{"compound": "the reaction Ru(EtCp)(dmpd)* → Ru(cyclo[C(CHCH3)CHCHCHCH])(dmpd)* + H* on Ru(0001) precovered with 5.0 H per nm²", "system": "1.59 nm² cell, dmpd: 2,4-dimethylpentadienyl", "method": "rev-vdW-DF2", "remark": "this method missed its lab check on clean surfaces' barriers; the search may have missed a lower arrangement of the layer; any barrier to entering the layer is left out", "transition-state energy referenced to the vapour-phase reactant [eV]": -1.13}
{"compound": "*BH₃ → *BH₂ + *H on (CH₃)₃CN*-precovered Mo(110), 2.9 (CH₃)₃CN* nm⁻²", "system": "surface cell area 1.75 nm²", "method": "RPBE//rev-vdW-DF2", "remark": "the barrier may be too high, as the path starts above the reactants' lowest state; any barrier to entering the layer is left out", "transition-state energy referenced to the vapour-phase reactant [eV]": -1.75}
{"compound": "the reaction Rh(CH2CHCH2)3* → Rh(CH2CHCH2)2* + CH2CHCH2* on Rh(111) precovered with 5.1 H per nm²", "system": "1.57 nm² cell", "method": "rev-vdW-DF2", "remark": "this method missed its lab check on clean surfaces' barriers; any barrier to entering the layer is left out; only an estimate, as no saddle converged", "transition-state energy referenced to the vapour-phase reactant [eV]": -0.90}
{"compound": "the reaction CH3CH(CH3)OH* → CH3CH(CH3)O* + H* on Cu(111)", "method": "RPBE//rev-vdW-DF2", "transition-state energy referenced to the vapour-phase reactant [eV]": 1.51}
{"compound": "SiHCl₃* → SiHCl₂* + Cl* on the Si-terminated C54-TiSi₂(111) surface", "method": "RPBE//rev-vdW-DF2", "remark": "a lower path, on which other bonds change too, may exist", "transition-state energy referenced to the vapour-phase reactant [eV]": 1.21}
{"compound": "on Ir(211), the step BH₂OC(CH₃)(CHC(CH₃)(O))(a) → acac(a) + BH₂(a)", "system": "acac: acetylacetonate", "method": "RPBE//rev-vdW-DF2", "remark": "the barrier may be far too high, as the path may not begin at the reactant's lowest pose; the saddle is mainly another motion than the bond's breaking; further bonds break past the saddle", "transition-state energy referenced to the vapour-phase reactant [eV]": -0.17}
{"compound": "the reaction CH3CH(CH3)NCHCHNH* → CH3CH(CH3)NCHCHN* + H* on Ni/Si-terminated NiSi(111)", "method": "r2SCAN+rVV10//rev-vdW-DF2", "remark": "the same calculation in rev-vdW-DF2 missed its lab check", "transition-state energy referenced to the vapour-phase reactant [eV]": -2.67}
{"compound": "reaction Cu(acac)2* → Cu(acac)* + acac* on Al-terminated θ-CuAl2(001) precovered with 2.7 CH3CH(CH2)CH3 per nm²", "system": "1.83 nm² cell, acac: acetylacetonate", "method": "RPBE//rev-vdW-DF2", "remark": "the surface itself rearranges; the layer rearranges into a higher form than its reference, and a lower one may exist; the search may have missed a lower arrangement of the layer", "transition-state energy referenced to the vapour-phase reactant [eV]": -0.14}